Simulation summary

Crystal; Symmetry; System; Theory; Result
InGaSe2; -; sheet, two layers, parallel, Se over Ga; PBE+D3; computed energy gap 1.00 eV
CoPt2Ni; Pmmm; -; EAM (force field); atomic volume 12.8 Å³ per atom
CoNiP2; P-3m1; -; DFT-PBE; heat of formation -0.46 eV/atom
AlGaNP; Pc; 2/2 superlattice; PET-MAD-S 1.6 (machine-learned potential); heat of formation -0.56 eV/atom